Calculated properties

C6H5ClN6 (#7) by HSE06 => theoretical Eg (direct) 4.38 eV, theoretical SOC-corrected band gap 4.10 eV
HfOSe (#198) by HSE06 => theoretical Eg (direct) 4.16 eV, theoretical SOC-corrected band gap 3.19 eV, theoretical lowest direct bandgap including spin-orbit interaction 3.92 eV
C8H16Br4S4Sn (#63) by r²SCAN+rVV10 => theoretical Eg (direct) 1.69 eV, theoretical SOC-corrected band gap 1.65 eV
Ca3Y2NpN6 (C2/m) by HSE06 => theoretical Eg (direct) 2.80 eV
RbTlAgBr6 (#5) by r²SCAN+rVV10 => theoretical Eg (direct) 0.55 eV, theoretical SOC-corrected band gap 0.39 eV
C15H18ClNO (#4) by HSE06 => theoretical Eg (direct) 5.25 eV, theoretical SOC-corrected band gap 5.25 eV
Rb3Mg2CdF9 (#164) by r2SCAN => theoretical Eg (direct) 6.40 eV
La2ScCrS6 (#14) by HSE06 => theoretical Eg (direct) 2.04 eV
CoCrWO6 (#102) by HSE06 => theoretical Eg (direct) 2.36 eV, theoretical SOC-corrected band gap 2.16 eV
C14H12BBrN2O2 (C2/m) by HSE06 => theoretical Eg (direct) 3.65 eV, theoretical SOC-corrected band gap 3.64 eV
Y2CoRhO6 (#14) by HSE06 => theoretical Eg (direct) 2.62 eV, theoretical SOC-corrected band gap 2.56 eV
MnSbO2(PO4) (#60) by HSE06 => theoretical Eg (direct) 3.24 eV, theoretical SOC-corrected band gap 3.19 eV
Rb2CaSi4O10 (#2) by r2SCAN => theoretical Eg (direct) 5.01 eV
NaAl2O2(PO4) (#15) by HSE06 => theoretical Eg (direct) 6.47 eV, theoretical SOC-corrected band gap 6.43 eV
Ba2UVO6 (#166) by HSE06 => theoretical Eg (direct) 2.81 eV
FrHg3Cl7 (C2/m) by HSE06 => theoretical Eg (direct) 3.54 eV, theoretical SOC-corrected band gap 3.42 eV, theoretical lowest direct bandgap including spin-orbit interaction 3.48 eV
CeBr2Cl6 (#15) by HSE06 => theoretical Eg (direct) 1.73 eV, theoretical SOC-corrected band gap 1.56 eV, theoretical lowest direct bandgap including spin-orbit interaction 1.56 eV
Tl4CdI6 (P4/mnc) by HSE06 => theoretical Eg (direct) 2.61 eV, theoretical SOC-corrected band gap 2.23 eV, theoretical lowest direct bandgap including spin-orbit interaction 2.23 eV; vs measured: band gap = 2.8 eV
TbBiCl6 (#5) by r²SCAN+rVV10 (remark: 4f levels left out) => theoretical Eg (direct) 4.52 eV
KNa7Pb2O7 (#14) by HSE06 => theoretical Eg (direct) 1.76 eV, theoretical SOC-corrected band gap 1.75 eV, theoretical lowest direct bandgap including spin-orbit interaction 1.75 eV
K3UI2Cl6 (C2/m) by HSE06 => theoretical Eg (direct) 1.68 eV
Na3AgS2 (#72) by HSE06 => theoretical Eg (direct) 3.56 eV, theoretical SOC-corrected band gap 3.24 eV
C10H12N8O4 (C2/c) by HSE06 => theoretical Eg (direct) 2.92 eV, theoretical SOC-corrected band gap 2.91 eV
HgZn(AsO4)(OH) (#62) by HSE06 => theoretical Eg (direct) 3.41 eV, theoretical SOC-corrected band gap 3.30 eV, theoretical lowest direct bandgap including spin-orbit interaction 3.39 eV